Within DFT-HSE06, Sr2ZnS2F2 (space group P-4m2, tetragonal) is found to have a theoretical direct band gap of 3.735 eV.

Within evGW@r2SCAN, KCdTlCl6 (space group P312) is found to have a theoretical direct band gap of 5.727 eV.

Within r2SCANh, Ba2SeTe (space group P4/mmm) is found to have a theoretical direct band gap of 2.624 eV.

Within HSE06+D3, InSbS4 (space group P2/m) (-0.5% uniaxial strain along [010]) is found to have a theoretical direct band gap of 1.625 eV, a strain energy of 0.239 meV per atom and a σ_uniaxial (tensile > 0) of -0.584 GPa.

LiSr2NSe (space group P4/mmm) was studied in r2SCAN-L, where its theoretical direct band gap equals 0.555 eV.

KAcPb2Se4 (space group I4/mmm) was studied in DFT-r2SCAN, where its theoretical direct band gap equals 1.362 eV.

Y2O2BrI (space group P4mm, tetragonal) (+4.5% shear, axes [110] and [001]) was studied in N12-SX, where its theoretical direct band gap equals 4.860 eV.

Within DFT-PBEsol, Ga2Al3P4As (space group Imm2) (+1.2% biaxial strain in the (010) plane) is found to have a theoretical direct band gap of 1.370 eV.

AuGeAs (space group R3m, rhombohedral) (cell parameters taken from AuSiAs) was studied in DFT-HSE06, where its theoretical direct band gap equals 2.006 eV.

GeSi7 (space group P-4m2) (+4.5% biaxial strain in the (001) plane, other dimensions held) was studied in PBEsol0, where its theoretical direct band gap equals 1.604 eV.

Within DD-r2SCANH, CaPbC4N4S4 (space group C2, monoclinic) is found to have a theoretical direct band gap of 4.878 eV.

NaTlS2 (space group P-6m2, hexagonal) (cell parameters taken from NaTlSe2) was studied in DFT-HSE06, where its theoretical direct band gap equals 1.261 eV.

magnesium metavanadate (space group C2/m, monoclinic) (ε_biax = -2.4% in the (010) plane, all other strains zero) was studied in r2SCANh, where its theoretical direct band gap equals 4.052 eV.

Experimentally, unstrained ZnTe (F-43m) has a band gap of 2.26 eV (bulk). zinc telluride (space group P6_422, hexagonal) (uniaxially strained by -0.8% along [1-100]) was studied in HSEsol, where its theoretical direct band gap equals 1.292 eV.

Fr2CuAgTiS4 (space group C222) was studied in TPSS, where its theoretical direct band gap equals 2.103 eV.

GaAl4P2As3 (space group I-4m2) (-0.75% uniaxial strain along [110]) was studied in HISS, where its theoretical direct band gap equals 2.563 eV.